Computed values

At the RPBE level, AlNi (Pm-3m, No. 221) (tensile loading in the [100] direction, uniaxial stress state) shows a true tensile stress (at 30% tensile strain) of 17.0 GPa, a true tensile stress (at 32.5% tensile strain) of 19.7 GPa, a true tensile stress (at 35% tensile strain) of 22.5 GPa and a true tensile stress (at 37.5% tensile strain) of 25.1 GPa.